Simulation summary

At the HISS level, the (010) surface of Ba2Cu3O5 (space group Immm) (5.9 Å film) shows an electronic density of states near the Fermi level (within about 0.2 eV) of 0.230 states/eV per atom. At the HSEsol level, a (100)-oriented SrNiGe2 surface (space group No. 65) (slab thickness = 6.2 Å) shows a work function Φ of 3.80 eV.